Calculated properties

- product adduct in the gas-phase ligand-exchange reaction of ZrF4 with GeH4 to give ZrHF3 and GeH3F, singlet state: r2SCAN-D4//ωB97X-D3(BJ) (remark: not checked against measurements) enthalpy at 298 K relative to the separated reactants 113.7 kJ/mol
- amorphous phase of In-Ga-Zn-O with 3:2:1 cation stoichiometry, Ga atom (bonded to 4 O; 3.19 Å from the defect) at an O vacancy (charge +2; the missing O was bonded to 1 In and 2 Ga; nearest metals In at 2.2 Å, Ga at 2.4 Å, Ga at 3.2 Å, In at 3.7 Å and Ga at 3.8 Å): r2SCAN meta-GGA (remark: such values missed their lab check; a learned potential made the glass) quadrupole coupling C_Q of ⁷¹Ga 21.5 MHz, field-gradient asymmetry η 0.52